crystal, case, functional, remark, result
"thermal ALD of RhAl on Al/Rh-terminated RhAl(110) from Rh(acac)(CO)2, then Al(CH3)3", "doses: 10 Pa for 2 s then 100 Pa for 10 s, with 5 s purges, acac: acetylacetonate", a mean-field microkinetic model on r²SCAN+rVV10//rev-vdW-DF2 (worse than guessing on published processes), "this model missed its lab check; the model has no sink for the precursor's carbon, so any that stays limits growth; saturation is unsure, as dense layers rebuild the surface; no growth of RhAl, with solid C favoured; that may be false, as this functional puts deposition too far uphill; the cycles swing, perhaps falsely, and their mean is taken", net Al atom uptake per ALD cycle at 400 °C 0.30 atoms/nm²; net Rh atom uptake per ALD cycle at 400 °C 0.033 atoms/nm²
"Lu–Pt pair (neutral atoms, isolated)", "pair potential normalized to the Coulomb repulsion of the bare nuclei, lowest electronic state obtained", scalar-relativistic r²SCAN, not checked against measurements, interatomic screening function at 1 Å separation 0.00345